Within HSE06, orthorhombic Nb₅Al₃ (Cmmm) is found to have a density of states within about 0.2 eV of the Fermi level of 0.473 states/eV per atom. Within PBEsol, tetragonal PtHg₂Zn₃ (P4/mmm) is found to have a density of states within about 0.2 eV of the Fermi level of 0.288 states/eV per atom, an elastic constant C11 of 131.1 GPa, an elastic constant C12 of 70.74 GPa, an elastic constant C13 of 84.32 GPa, an elastic constant C33 of 106.9 GPa and an elastic constant C44 of -10.21 GPa. orthorhombic YHfB₄ (Immm) was studied in HISS, where its density of states within about 0.2 eV of the Fermi level equals 0.152 states/eV per atom. tetragonal Ti₆AlSn (P4/mmm) was studied in LDA, where its density of states within about 0.2 eV of the Fermi level equals 1.144 states/eV per atom. BaSrGa2Al2 (P4mm) was studied in PBEsol (remark: doubtful), where its density of states within about 0.2 eV of the Fermi level equals 0.218 states/eV per atom. tetragonal AuPd₄ (I4/mmm) was studied in r²SCAN+SOC, where its density of states within about 0.2 eV of the Fermi level equals 1.186 states/eV per atom. Within PBEsol, tetragonal LaLu₂Cu (P4mm) is found to have a density of states within about 0.2 eV of the Fermi level of 1.380 states/eV per atom and a mean Fermi velocity of 2.632 10⁵ m/s. Within MS1, tetragonal Pt₂NiIn (P4/mmm) is found to have a density of states within about 0.2 eV of the Fermi level of 0.473 states/eV per atom, a mean Fermi velocity of 4.012 10⁵ m/s, a spin polarisation near the Fermi level of -47.38 % and a largest spin moment on one atom of 0.797 μB. L12 Ni₃Fe (-1% uniaxial strain along [110]) was studied in HSE06, where its density of states within about 0.2 eV of the Fermi level equals 0.178 states/eV per atom, its spin polarisation near the Fermi level equals 23.98 %, its largest spin moment on one atom equals 3.568 μB, its energy relative to the unstrained cell equals 1.069 meV/atom and its uniaxial stress, positive in tension equals -2.916 GPa. When unstrained Ni3Fe (Cu3Au type, Pm-3m) is measured, the ordered moment is 2.99 μB (for Fe, ordered state). tetragonal WMoRu (P4/nmm) was studied in rev-vdW-DF2, where its density of states within about 0.2 eV of the Fermi level equals 0.736 states/eV per atom. Within TASK, cubic VFeCoSi (F-43m) (on the lattice of VFeCoGa) (remark: doubtful) is found to have a density of states within about 0.2 eV of the Fermi level of 0.464 states/eV per atom, a mean Fermi velocity of 2.543 10⁵ m/s, a spin polarisation near the Fermi level of 7.47 % and a largest spin moment on one atom of 1.808 μB. Within HSE12, Y4In2O (I4/mmm) (remark: doubtful: the average over energy may be far from the value at the Fermi level itself, and can even change the other way) is found to have a density of states within about 0.2 eV of the Fermi level of 0.128 states/eV per atom. Within r²SCAN-L, tetragonal PtIrSi (P4/nmm) (on the lattice of PtNiSi) is found to have a density of states within about 0.2 eV of the Fermi level of 0.418 states/eV per atom. Within vdW-DF, tetragonal HfMnAu₄ (P4/mmm) is found to have a density of states within about 0.2 eV of the Fermi level of 0.425 states/eV per atom, a spin polarisation near the Fermi level of 9.89 % and a largest spin moment on one atom of 4.116 μB. Within PBEsol, orthorhombic ordered Ta₀.₅Nb₀.₅C (Pmmn) is found to have a density of states within about 0.2 eV of the Fermi level of 0.322 states/eV per atom. LaRuSn (P4/nmm) was studied in LAK, where its density of states within about 0.2 eV of the Fermi level equals 0.904 states/eV per atom.